DFT results

K3HCl2 (space group Immm) by r²SCAN+rVV10 -> modulus of the chlorine nuclear quadrupole coupling e²Qq/h 0.852 MHz, highest-frequency Cl NQR line 0.442 MHz